DFT results

With r²SCAN+U, we obtain for Ta2Ni4O9 (space group No. 165) a Wulff-averaged surface energy of 1.23 J m⁻², an area fraction of the dominant facet family in the Wulff shape of 41 %, a flatness of the Wulff construction of 1, an elongation ratio of the Wulff shape of 1.04, a sphericity (Wulff construction) of 0.92 and an E_form (5 nm NP) of -2.046 eV atom⁻¹. With r²SCAN, we obtain for Nb4Ba2O7 (space group No. 139) a Wulff-averaged surface energy of 0.94 J m⁻², an area fraction of the dominant facet family in the Wulff shape of 51 %, a flatness of the Wulff construction of 1.93, an elongation ratio of the Wulff shape of 1, a sphericity (Wulff construction) of 0.80 and an E_form (5 nm NP) of -2.566 eV atom⁻¹.